crystal  system  theory  result
4H-silicon carbide  carbon vacancy defect adjacent to nitrogen incorporated on the carbon sublattice, 4H polytype, charge 0, spin 1/2, on the hexagonal site of C and the quasi-cubic site of C, about Cs symmetry, nucleus: C with 4 Si at 1.87 to 1.90 Å, 1.88 Å from the atom with the most spin, mean of 2 alike  DD-PBE0 on HSE06 geometries  isotropic ¹³C hyperfine coupling a 21.1 MHz; axial ¹³C hyperfine coupling b (A∥ = a + 2b) 7.30 MHz; net spin on the atom (in its Voronoi cell) 0.067 electrons
cubic diamond (carbon)  single vacancy adjacent to a nitrogen substitutional, charge -2, spin 1/2, about Cs symmetry, nucleus: C with 4 C at 1.48 to 1.55 Å, 1.48 Å from the atom with the most spin, mean of 2 alike  HSE06 hybrid DFT  isotropic ¹³C hyperfine coupling a -15.7 MHz; axial ¹³C hyperfine coupling b (A∥ = a + 2b) 0.90 MHz; net spin on the atom (in its Voronoi cell) -0.005 electrons; net s spin on the atom (in its PAW sphere) -0.002 electrons; net p spin on the atom (in its PAW sphere) -0.010 electrons